DFT results

Hf₄MnFe₃ [No. 123], (110) slab, 11.0 Å thick layer by LDA => density of states within about 0.2 eV of the Fermi energy 0.873 states/eV per atom, spin polarization ratio near the Fermi energy -39.27 %, maximum local spin moment 2.509 Bohr magnetons
CaBi₂S₄ [No. 166], nanosheet, 2 monolayers by HSE06+D3 => EA 4.65 eV